SnSSe (R3m) was studied in rev-vdW-DF2, where its density of states within about 0.2 eV of the Fermi level equals 0.329 states/eV per atom and its mean Fermi velocity equals 5.635 10⁵ m/s. Within GGA-PBE, Ta$_{2}$CN (#156) (-1% (0001) biaxial strain) is found to have a density of states within about 0.2 eV of the Fermi level of 0.580 states/eV per atom, a mean Fermi velocity of 3.464 10⁵ m/s, an energy relative to the unstrained cell of 2.321 meV/atom and a mean in-plane stress, positive in tension of -2.720 GPa. Within SCAN, ReWMo$_{2}$O$_{12}$ (#107) ([001] axis strained uniaxially by +2.4%) (remark: doubtful) is found to have a density of states within about 0.4 eV of the Fermi level of 0.138 states/eV per atom. Within rev-vdW-DF2, AlB$_{3}$N$_{4}$ (#187) (pressure: 2 GPa) is found to have a volume of 9.3 Å³/atom.